Simulation summary

Within r2SCAN (CP2K, on a learned potential's structure), the O-Si⁴⁺-O pathway for silicon migration in Si(001)/SiO2 with interface roughness (at the interface, around site 22, θ(Si-O-Si) = 145° and 130°) is found to have a formation energy referenced to the atom in crystalline Si of 4.63 eV.